DFT results

the 180° domain wall on (11-20) in R3c LiNbO3, the Y wall, at +3% biaxial strain across the polar axis
functional: HSE06 on r2SCAN+rVV10 geometries
remark: not checked against measurements
calculated E_gap (of a single domain, on the supercell's k-mesh): 4.93 eV
calculated E_gap (with the walls, on the supercell's k-mesh): 4.45 eV
VBM position relative to the single-domain VBM: 0.05 eV
conduction band edge relative to a single domain's: -0.43 eV

cerium-doped HfO2 in the polar Pca2_1 phase, Ce on 6.25% of cation sites, (001) film, -3% biaxial strain, Hf30Ce2O64 SQS cell, homogeneous polarization switching via the tetragonal phase
functional: HSE06 on r2SCAN+rVV10 geometries
calculated E_gap (at the transition state): 4.30 eV

B-doped rocksalt AlN with 20.8% of the cation sites substituted, 0 GPa, Al38B10N48 quasirandom supercell, single configuration
functional: r2SCAN+rVV10
remark: the same calculation in HSE06 missed its lab check
calculated E_gap (counting any defect levels): 3.52 eV

polar orthorhombic (Pca21) HfO2, (001) film, 0% epitaxial strain
functional: G0W0@r2SCAN on r2SCAN+rVV10 geometries
remark: not checked against measurements
calculated E_gap: 6.47 eV

Gd,F-codoped monoclinic ZrO2 (P21/c) with Gd on 6.25% of cation sites and F on 3.12% of anion sites, 0 GPa, Zr30Gd2O62F2 quasirandom supercell, single configuration
functional: r2SCAN+rVV10
remark: not checked against measurements; 4f levels left out
calculated E_gap (counting any defect levels): 4.22 eV

Mg/Zr co-doped zinc-blende AlN (25% Mg and 25% Zr, as fractions of cation sites), 0 GPa, Al24Mg12Zr12N48 quasirandom supercell, single configuration
functional: HSE06 on r2SCAN+rVV10 geometries
remark: this method missed its lab check
calculated E_gap (counting any defect levels): 2.48 eV

Tb-doped tetragonal (P42/nmc) ZrO2 with Tb on 6.25% of cation sites and compensating vacancies on 1.56% of O sites, 0 GPa, Zr30Tb2O63 quasirandom supercell, single configuration
functional: PBEsol
remark: not checked against measurements; 4f levels left out
calculated E_gap (counting any defect levels): 3.95 eV

La-doped tetragonal (P42/nmc) ZrO2 with La on 6.25% of cation sites and compensating vacancies on 1.56% of O sites, 0 GPa, Zr30La2O63 quasirandom supercell, single configuration
functional: r2SCAN+rVV10
remark: not checked against measurements
calculated E_gap (counting any defect levels): 4.37 eV